Calculated properties

unmodified ruthenium (0001), ordered monolayer of the sulfonic acid C10H5F17O3S (R-SO3H → RSO3* + ½ H2, R = 1H,1H,2H,2H-perfluorodecyl), 3.17 × 10¹⁴ molecules/cm², 2 per cell by optB88-vdW on rev-vdW-DF2 geometries (remark: not checked against measurements) → reaction energy per molecule relative to the uncoated surface and gas-phase molecules (negative = favorable) -2.99 eV
(01-12) surface of α-AlF3 at its hexacoordinate site, ligand transfer F* + AlCl(CH3)2 → CH3* + AlFCl(CH3), which hands CH3 to a top Al atom (originally bonded to 6 F; already with 2 CH3 in place of as many F), 1.92 nm² slab cell by HSE06-D3(BJ)//r²SCAN+rVV10 (remark: not checked against measurements) → E_ads of the reactant prior to reaction (more negative = stronger binding) -2.04 eV
GeSe glass, reaction Ge-Ge + H2 → Ge-H + H-Ge of one molecule with one Ge-Ge bond, at one 2.52 Å bond picked as typical, with the attacked Ge bonded to 4 Ge, and the leaving Ge to 2 Se and 2 Ge at angles of 85°, 114° and 120° to the bond by rev-vdW-DF2 on r²SCAN+rVV10 geometries (remark: the same calculation in r2SCAN+rVV10 missed its lab check on reaction energies; a learned potential made the glass; other bonds change too) → reaction energy ΔE referenced to the isolated molecule and the bare glass, negative if favorable 0.80 eV
Zr(NEtMe)4 adsorbed on bare InP(110), 0.51 intact molecules per nm² by r²SCAN+rVV10 → slab deformation energy 0.49 eV, E(adsorbate in adsorbed geometry) − E(relaxed free adsorbate) 1.37 eV, interaction energy between the deformed adsorbate and the deformed surface -4.02 eV, ΔEc,nl on adsorption (nonlocal dispersion term) -1.01 eV
clean MgO(100) surface, ordered monolayer of the phosphonic acid C8H19O3P (R-PO(OH)2 → RPO3H* + H*, R = octyl, H* on a surface anion), 3.79 × 10¹⁴ molecules/cm², 1 per cell by rev-vdW-DF2 (remark: this kind of calculation missed its lab check; such changes were mostly too negative) → work function shift ΔΦ on coating (vacuum-level step, excluding band bending) 0.98 eV
gaseous 1,3-C4H6, name: 1,3-butadiene by G0W0@ωB97X-D3(BJ)//ωB97X-D3(BJ) → binding energy of the occupied level numbered 1 from the HOMO, degenerate sets counted once 9.2 eV, binding energy of the occupied level numbered 2 from the HOMO, degenerate sets counted once 11.8 eV, binding energy of the occupied level numbered 3 from the HOMO, degenerate sets counted once 12.6 eV, binding energy of the occupied level numbered 4 from the HOMO, degenerate sets counted once 13.9 eV, binding energy of the occupied level numbered 5 from the HOMO, degenerate sets counted once 14.0 eV, binding energy of the occupied level numbered 6 from the HOMO, degenerate sets counted once 16.0 eV
SiO2/4H-SiC(1-100), Si atom (bonded to 4 O at 1.60 to 1.64 Å; 4.8 Å from the defect's centre; 4.0 Å into the amorphous SiO2 from the other interface) at interstitial C (charge 0; 5.7 Å into the amorphous SiO2 from the interface) in a stack by r²SCAN ΔSCF on HSE06 geometries (remark: atoms' shifts narrowly missed their lab check; one small model of the interface; the frozen core made Si's shifts 12% too large in test molecules) → change in the same atom's Si 2p binding energy on introducing the defect -0.07 eV
freestanding (001)-oriented Hf0.5Zr0.5O2 thin film 6 cation layers thick, cut from the ferroelectric orthorhombic Pca2_1 phase, slab with 3 H2O taken up per side in a 26 Å² cell, c as the polar axis, Hf planes alternating with Zr planes, positive/negative faces defined as cut by r²SCAN+rVV10 (remark: not checked against measurements; the film left that phase as it relaxed, and what it became depends on the search) → slab energy in excess of the bulk crystal and free H2O at 0 K, divided by the total area of both surfaces -0.517 J m-2, energy with respect to the bulk monoclinic (P21/c) phase and isolated H2O at 0 K -102.9 meV per cation
alpha-quartz SiO2 (P3221), Zr on Si's site next to interstitial Na, charge 0, spin 1/2, about C1 symmetry, nucleus: O with 1 Si at 1.58 Å and 1 Zr at 1.98 Å, 1.98 Å from the atom with the most spin by r²SCAN on HSE06 geometries (remark: this charge is never the stable one) → ¹⁷O quadrupole coupling constant -2.50 MHz, Voronoi spin population of the atom 0.037 electrons
SrF2 bulk phase (Fm-3m), etch reaction SrF2(s) + HI(g) → SrFI(g) + HF(g) by RPBE//r²SCAN+rVV10 (remark: only r2SCAN+rVV10 has a lab check's verdict) → total reaction energy per atom removed 2.91 eV
Si3H8 adsorbed on Si-terminated IrSi(011) (axes b < a < c) precovered with 4.4 PF3 per nm², slab cell with a surface area of 1.57 nm² by optB88-vdW//rev-vdW-DF2 (remark: the same calculation in rev-vdW-DF2 missed its lab check on clean surfaces; an adsorbed state may be short-lived; it may split as it lands; it binds differently on the clean surface) → coverage-induced change in adsorption energy from the clean surface (positive if weaker) 0.05 eV
cubic intermetallic Al3Sc (Pm-3m), potassium on the scandium site, rich limits from the elemental reference phases or the onset of spontaneous vacancy formation, neglecting secondary compound phases by PBEsol on r²SCAN geometries (remark: not checked against measurements) → solution energy of K under Al-rich conditions, relative to bulk K 1.96 eV, solution energy of K under Sc-rich conditions, relative to bulk K 3.86 eV
SiC (P63mc), W on Si's site at the C core of the basal 90° Shockley partial, 4H polytype, Burgers vector 1/3⟨1-100⟩, line along ⟨11-20⟩, glide plane (0001), core structure: glide set, with the double-period reconstruction, one defect per 12.3 Å of line by r2SCAN → shortest bond length of W at the dislocation core in the 0 charge state 1.83 Å, Löwdin charge on W at the dislocation core in charge state 0 1.16 e, separation between the most favourable binding site and the centre of the dislocation core in charge state 0 0.6 Å, ΔV/V (Voronoi) of its most favorable site in the clean core (q = 0) 5.9 %
cubic Sc2O3, fluorine on the oxygen site adjacent to a missing oxygen atom, charge -3, atom: O with 4 Sc at 2.04 to 2.41 Å, 5.5 Å from the defect by PBEsol ΔSCF on r²SCAN geometries (remark: such values missed their lab check) → binding-energy shift of the O 1s photoemission peak from its position in the defect-free material -0.89 eV
CaMgSi2O6 glass, one H2O molecule, guest in the most stable position of one cell, its centre 0.99 Å from the nearest atom of the empty glass, nearest guest–host pair H–O at 1.41 Å by rev-vdW-DF2 on r²SCAN+rVV10 geometries (remark: not checked against measurements; a learned potential made the glass; bonds of the glass change; for the intact gas, which may also react with the glass) → dissolution energy (referenced to the free gas, negative if favorable) -1.19 eV
P21/c ZrO2 with 6.25% of the cations replaced by Sn, on a (111) polar-phase template at 0% epitaxial strain, in its own energetically favored orientation, one Zr30Sn2O64 quasirandom configuration by HSE06 on r²SCAN+rVV10 geometries (remark: not checked against measurements; the monoclinic phase is strongly distorted) → shift of the highest occupied level from its position in the polar Pca2_1 film, using anion alignment -0.21 eV, conduction band edge relative to that of the polar Pca21 film, with levels aligned at the anions 0.10 eV
ζ-Nb2O5, gold on the niobium site by r2SCAN (remark: the spin is unsure) → N_unpaired (q = +4) 2, N_unpaired (q = +3) 1, N_unpaired (q = 0) 0.0, N_unpaired (q = -2) 0.0, N_unpaired (q = -3) 1, N_unpaired (q = -4) 0.0
the aqueous cleavage of the Si-O bond of SiF3-OSi(OH)3 (a cluster model of SiO2) by OH⁻, 6 further explicit waters, etchant at 1 mol/L, associative path by r²SCAN-D4/SMD//B3LYP-D4 (remark: this method missed its lab check) → relative free energy ΔG of the adduct INT3 at 25 °C with the separated reactants as reference -63.7 kJ mol⁻¹, Gibbs free energy of the fourth intermediate (adduct) relative to the separated reactants at 25 °C -38.9 kJ mol⁻¹, ΔG for forming the fifth intermediate, an adduct, from the separate reactants at 25 °C -45.6 kJ mol⁻¹, G(product complex) − G(separated reactants) at 25 °C -77.5 kJ mol⁻¹
diamond cubic Si (Fd-3m), Se on Si's site next to interstitial H, charge 0, spin 1/2, about C3v symmetry, nucleus: Si with 1 H at 1.53 Å and 3 Si at 2.33 Å, 4.59 Å from the atom with the most spin by r²SCAN on HSE06 geometries (remark: the cell is far too small for this state; the isotropic part lacks core polarization) → ²⁹Si isotropic hyperfine coupling constant -32.3 MHz, anisotropic ²⁹Si hyperfine constant b (A∥ = a + 2b) -0.01 MHz
cubic InAs (indium arsenide) (F-43m), shear plane (111), shear direction [11-2], constant isotropic confining pressure 4 GPa, all other stresses relaxed, stress and strain zeroed after pressurization by PBEsol → Cauchy shear stress at 1.4% shear strain 0.27 GPa, Cauchy shear stress at 3.5% shear strain 0.64 GPa, Cauchy shear stress at 7% shear strain 1.21 GPa, Cauchy shear stress at 10.5% shear strain 1.64 GPa, Cauchy shear stress at 14% shear strain 1.98 GPa, Cauchy shear stress at 17.5% shear strain 2.24 GPa
AlH2Cl adsorbed on the Al/Ru termination of RuAl(110) by optB88-vdW//rev-vdW-DF2 (remark: the same calculation in rev-vdW-DF2 missed its lab check on binding energies) → ΔG_ads (harmonic approximation, 200 °C, 10 Pa) -2.44 eV, ΔG_ads (harmonic approximation, 300 °C, 10 Pa) -2.20 eV, ΔG_ads (harmonic approximation, 400 °C, 10 Pa) -1.96 eV
zinc-blende GeSi (F-43m), interstitial C, ordered model, charge +1, 1 unpaired electron by PBEsol (partly with r²SCAN force constants) + T-matrix (remark: not checked against measurements; leaves out scattering by the defect's spin or reorientation; from a small supercell, whose images affect the defect strongly; the real, disordered material conducts heat much less well) → lowest phonon scattering resonance frequency (sharp or broad) from phase-shift analysis 1.7 THz
COH/HfSi(210) adsorption system (Si-terminated surface, crystal axes chosen so that b < c < a) by optB88-vdW//rev-vdW-DF2 (remark: the same calculation in rev-vdW-DF2 missed its lab check) → ΔEf (vs. CH4(g), H2O(g), H2(g)) 1.79 eV
a-GaZnO (Ga:Zn = 2:1), Zn atom (neighbours O at 1.92, 1.98 and 2.08 Å; H at 1.75 Å; nearest metal Zn at 2.95 Å; 1.75 Å from the defect) at an O vacancy with one H 3.0 Å away (charge -1; as H on metal; the missing O was bonded to 2 Ga and 2 Zn; the metals nearest to the vacant site are Ga at 1.1 Å, Ga at 1.7 Å, Zn at 2.5 Å, Ga at 3.2 Å and Zn at 3.4 Å) by LAK ΔSCF on r²SCAN geometries (remark: not checked against measurements; a learned potential made the glass; metals trap two of the electrons; includes a lasting rearrangement of the glass; without the cell's charged background, about 0.2 eV higher per unit of positive charge) → Zn 2p binding energy relative to the average for zinc in the defect-free film 0.01 eV